First-principles data

| compound | space group | method | σ_abs/V for a small spherical nanoparticle in water at λ = 400–700 nm [μm²/μm³] | σ_abs/V for a small spherical nanoparticle in water at λ = 700–1350 nm [μm²/μm³] |
|---|---|---|---|---|
| tetragonal AlGa₇Sr₂ | No. 115 | DFT-r2SCAN | 9.5 | 4.8 |
| orthorhombic Rh₈La₂As | No. 38 | DFT-r2SCAN | 15 | 3.7 |
| tetragonal Ag₉PtPd₂ | No. 123 | DFT-r2SCAN | 26 | 5.3 |
| monoclinic Cu₂Pd₆Hf | No. 12 | DFT-r2SCAN | 15 | 4.1 |
| tetragonal InZn₂Pt₉ | No. 123 | DFT-r2SCAN | 13 | 4.6 |
| tetragonal AuPt₄La₂Si₃ | No. 115 | DFT-r2SCAN | 19 | 6.7 |
| orthorhombic Ga₄IrRuSc₂ | No. 38 | DFT-r2SCAN | 18 | 5.5 |
| LiRuSn4 | I4/mcm | DFT-r2SCAN | 9.3 | 3.3 |
| orthorhombic Ag₂Pt₂La₃Ge₄ | No. 71 | DFT-r2SCAN | 17 | 7.7 |
| tetragonal Ru₂YSb₂ | No. 139 | DFT-r2SCAN | 15 | 7.0 |
| Sr5Ga6 | Cmmm | DFT-r2SCAN | 21 | 7.0 |
| monoclinic TaZrS₄ | No. 10 | r²SCAN+rVV10 | 16 | 8.7 |